hexagonal AlTi₂HfC₂(10-11) surface [P6₃/mmc, #194]
functional: r2SCAN
surface energy γ: 2.28 J/m2

SrCaPd [Pnma], (201) surface
functional: r2SCAN
surface energy γ: 0.54 J/m2

cubic Ti₂Pr₂O₇(111) surface [Fd-3m, #227]
functional: r2SCAN
remark: may be polar
surface energy γ: 1.23 J/m2

Sm2O2(CO3) [C2/c], (110) surface
functional: r2SCAN
remark: may be polar
surface energy γ: 1.13 J/m2

orthorhombic PrCaGe₃(131) surface [Cmcm, #63]
functional: r2SCAN
surface energy γ: 0.63 J/m2

monoclinic HfO2 [P21/c], (111) surface
functional: r2SCAN
surface energy γ: 1.47 J/m2

hexagonal Ga₂Zn₂O₅(11-21) surface [P6₃/mmc, #194]
functional: r2SCAN
surface energy γ: 1.18 J/m2

hexagonal Zr₃PS₄(0001) surface [P6₃/mmc, #194]
functional: r2SCAN
surface energy γ: 0.04 J/m2

Nb3Ni6Al2 [Im-3m], (411) surface, no spin
functional: r2SCAN
surface energy γ: 2.50 J/m2

Ti3W10C13 [R-3m], (10-14) surface
functional: r2SCAN
surface energy γ: 3.54 J/m2

cubic perovskite NbKO₃(110) surface
functional: r2SCAN
surface energy γ: 1.09 J/m2

Al3SbTe6 [P-31c], (10-10) surface
functional: r2SCAN+rVV10
remark: may be polar
surface energy γ: 0.25 J/m2

tetragonal RuMo₂B₂(210) surface [P4/mbm, #127]
functional: r2SCAN
surface energy γ: 3.03 J/m2

BaIr2O6 [P63/mcm], (10-12) surface
functional: r2SCAN
surface energy γ: 0.79 J/m2

monoclinic AgYF₄(110) surface [Cm, #8]
functional: r2SCAN
surface energy γ: 0.64 J/m2

rhombohedral Nb₄TaCu₁₅S₂₀(01-15) surface [R3m, #160], another cut
functional: r2SCAN
remark: may be polar
surface energy γ: 0.66 J/m2